With MACE-MPA-0 (machine-learned potential), we obtain for trigonal Cd<sub>2</sub>ZnS<sub>2</sub>Se (P3m1) a volume of 25.5 Å³ per atom.